According to r2SCAN with HSE06 band edges, the Br_S defect in RhSnS (space group #14) (remark: further charges may be stable) has a unpaired electrons (charge +1) of 0.00 and a unpaired electrons (charge 0) of 1.
At the r2SCAN with HSE06 band edges level, Fe on Hf's site in Hf3SnO8 (space group P2) (site 1c at 0.5 0.5 0) (remark: further charges may be stable) shows a unpaired electrons (charge +2) of 4, a unpaired electrons (charge +1) of 3, a unpaired electrons (charge 0) of 4, a unpaired electrons (charge -1) of 5, a unpaired electrons (charge -2) of 4 and a unpaired electrons (charge -4) of 4.
At the r2SCAN with HSE06 band edges level, the C_O defect in In2O(PO4) (space group #2) (Wyckoff position 2i (0.21, 0.18, 0.71)) shows a unpaired electrons (charge 0) of 0.00, a unpaired electrons (charge -1) of 1 and a unpaired electrons (charge -2) of 0.00.
At the r2SCAN with HSE06 band edges level, the Va_K defect in KNaNdTaO5 (space group #129) (remark: further charges may be stable) shows a unpaired electrons (charge 0) of 1 and a unpaired electrons (charge -1) of 0.00.
According to r2SCAN with HSE06 band edges, the Va_Si defect in benitoite-type BaSnSi3O9 has a unpaired electrons (charge -4) of 0.00.
At the r2SCAN+rVV10 with HSE06 band edges level, the Sb_i defect in Al2BiSb (space group #122) (remark: further charges may be stable) shows a unpaired electrons (charge +3) of 0.00, a unpaired electrons (charge +2) of 1, a unpaired electrons (charge +1) of 0.00, a unpaired electrons (charge 0) of 1 and a unpaired electrons (charge -1) of 0.00.
According to r2SCAN with HSE06 band edges, the O_i defect in silver permanganate (space group #14) has a unpaired electrons (charge +1) of 1, a unpaired electrons (charge 0) of 0.00 and a unpaired electrons (charge -1) of 1.
According to r2SCAN with HSE06 band edges, the Va_P defect in arsenopyrite-type rhodium diphosphide (Wyckoff 4e, x = 0.34, y = 0.62, z = 0.13) (remark: further charges may be stable) has a unpaired electrons (charge +1) of 0.00, a unpaired electrons (charge 0) of 1 and a unpaired electrons (charge -1) of 2.
At the r2SCAN+rVV10 with HSE06 band edges level, the Te_Zn defect in Zn2TeSe (space group #156) (on the 1b lattice site, (x, y, z) = (1/3, 2/3, 0.47)) shows a unpaired electrons (charge +2) of 0.00, a unpaired electrons (charge +1) of 1, a unpaired electrons (charge 0) of 0.00, a unpaired electrons (charge -1) of 1 and a unpaired electrons (charge -2) of 0.00.
According to r2SCAN+rVV10 with HSE06 band edges, Te on Zn's site in CdZn2Te3 (space group Cc) (site 4a at 0.0 0.42 0.0) has a unpaired electrons (charge +2) of 0.00, a unpaired electrons (charge +1) of 1, a unpaired electrons (charge 0) of 0.00, a unpaired electrons (charge -1) of 1 and a unpaired electrons (charge -2) of 0.00.
According to r2SCAN with HSE06 band edges, the N_O defect in Sr2Zr3O8 (space group #12) (Wyckoff position 4i (0.1, 0, 0.41)) (remark: further charges may be stable) has a unpaired electrons (charge +3) of 0.00, a unpaired electrons (charge +2) of 1, a unpaired electrons (charge 0) of 1 and a unpaired electrons (charge -1) of 0.00.
At the r2SCAN with HSE06 band edges level, the N_Se defect in AgZn2GaSe4 (space group #121) (remark: further charges may be stable) shows a unpaired electrons (charge 0) of 1 and a unpaired electrons (charge -1) of 0.00.
At the r2SCAN+rVV10 with HSE06 band edges level, Sn on Mg's site in Cu2MgSnTe4 (space group I-4) (remark: further charges may be stable) shows a unpaired electrons (charge +2) of 0.00, a unpaired electrons (charge +1) of 1 and a unpaired electrons (charge 0) of 0.00.
At the r2SCAN with HSE06 band edges level, the Ca_Si defect in 4H-silicon carbide (space group #186) (site at 0 0 0, multiplicity 2, Wyckoff letter a) shows a unpaired electrons (charge +1) of 3, a unpaired electrons (charge 0) of 2, a unpaired electrons (charge -1) of 1 and a unpaired electrons (charge -2) of 0.00.
At the r2SCAN with HSE06 band edges level, the O_i defect in β-sodium gallate shows a unpaired electrons (charge +1) of 1, a unpaired electrons (charge 0) of 0.00, a unpaired electrons (charge -1) of 1 and a unpaired electrons (charge -2) of 0.00.
At the r2SCAN+rVV10 with HSE06 band edges level, the F_Se defect in RbAgSe4 (space group #19) (site at 0.19 0.86 0.1, multiplicity 4, Wyckoff letter a) (remark: further charges may be stable) shows a unpaired electrons (charge +1) of 0.00, a unpaired electrons (charge 0) of 1 and a unpaired electrons (charge -1) of 0.00.